First-principles data

When a neutral V_O center (site 4 of 5) in Ba2OsHO6 [#8] (30-atom cell, from the pure elements) is calculated with DFT-HSE06 (remark: not the ground state; doubtful: it includes the strain energy of another functional's geometry), the defect formation energy is 2.74 eV.

We ran MACE-MPA-0 (machine-learned potential) on a neutral V_C center (next to 3 Nb and 3 Ti) in Ti2WNb2C5 [#160] (40-atom cell, from the pure elements) and found that its defect formation energy is 0.44 eV.